DFT results

Q: What does ωB97M-V//ωB97X-D3(BJ) give for gaseous Bi(NMe2)2 (name: bis(dimethylamido)bismuth)?
A: The Bi(6p) character of the attached electron's orbital at the anion's equilibrium geometry is 96 % and the excess-electron orbital RMS radius (optimised anion) is 2.0 Å.

Q: What does ωB97M-V//ωB97X-D3(BJ) give for gaseous Bi(NH2) (name: amidobismuth)?
A: The Bi(6p) character of the attached electron's orbital at the anion's equilibrium geometry is 98 % and the excess-electron orbital RMS radius (optimised anion) is 2.1 Å.